Calculations on ErCd (Pm-3m, No. 221) with LDA yield a mean atomic volume of 24.1 A^3/atom.
Calculations on NaLiFeO2 (Cmc21) with PBE+U yield a magnetic moment per atom of 0.80 μ_B/atom.
With MACE-MPA-0 (machine-learned potential), we obtain for WTiO4 (Cmmm, No. 65) (+1% uniaxial strain along [001]) (remark: doubtful: it relaxed to a cell whose proportions differ from the given one's by over 8%) a mean atomic volume of 11.6 A^3/atom.
With PET-OMat-S (machine-learned potential), we obtain for Nb3TaCo12 (P4/mmm) a C44 of 152.3 GPa.